Calculated properties

We ran PBE on TaNbCo$_3$Ga (P$\bar{6}$m2) (-0.8% axial strain in the [0001] direction) and found that its DOS within ~0.4 eV of E$_F$ is 1.272 states/eV per atom, its total energy per atom referenced to zero strain is 0.759 meV/atom and its uniaxial stress (tension positive) is -2.254 GPa.

When trizinc diantimonide (P4$_2$/nmc) is calculated with PBE, the DOS within ~0.4 eV of E$_F$ is 0.148 states/eV per atom.

When TaTi$_2$IrO$_8$ (Pmmm) is calculated with PBEsol, the DOS within ~0.4 eV of E$_F$ is 0.325 states/eV per atom.

We ran PBE on HfOs$_2$ Laves phase (+0.75% axial strain in the [11$\bar{2}$0] direction) and found that its DOS within ~0.4 eV of E$_F$ is 0.902 states/eV per atom, its total energy per atom referenced to zero strain is 0.904 meV/atom and its uniaxial stress (tension positive) is 2.175 GPa.

When Hf$_2$Zr$_5$N$_7$ (C2/m) is calculated with LAK, the DOS within ~0.4 eV of E$_F$ is 0.302 states/eV per atom.

We ran PBE on Li2CoMn3O8 (R-3m) (+3% uniaxial strain along [11-20], other dimensions held) (remark: doubtful) and found that its DOS within ~0.4 eV of E$_F$ is 0.281 states/eV per atom and its electron spin polarization in an energy window around E$_F$ is -88.68 %.

When Ga$_7$N$_2$As$_5$ (R3m) is calculated with PBE, the DOS within ~0.4 eV of E$_F$ is 0.094 states/eV per atom.

We ran PBEsol on TiMo$_2$SnS$_8$ (C2/m) (+2.25% axial strain in the [100] direction) and found that its DOS within ~0.4 eV of E$_F$ is 0.482 states/eV per atom, its total energy per atom referenced to zero strain is 2.364 meV/atom and its uniaxial stress (tension positive) is 1.735 GPa.

We ran RPBE on PbSi$_2$ (Cm) (in the SnSi$_2$ lattice) and found that its DOS within ~0.4 eV of E$_F$ is 0.178 states/eV per atom.

We ran PBEsol on CoAg (R$\bar{3}$m) (FM ordering) and found that its DOS within ~0.4 eV of E$_F$ is 1.124 states/eV per atom, its electron spin polarization in an energy window around E$_F$ is -73.72 % and its largest on-site spin moment is 1.747 μ_B.

When AlB$_5$P$_6$ (Amm2) (at 2 GPa) is calculated with vdW-DF-C09, the DOS within ~0.4 eV of E$_F$ is 0.083 states/eV per atom.

When ordered NiP$_{0.5}$As$_{0.5}$ (Amm2) (uniaxial ε_[010] = +4.5%, ε$_⊥$ = 0) is calculated with LDA, the DOS within ~0.4 eV of E$_F$ is 0.593 states/eV per atom.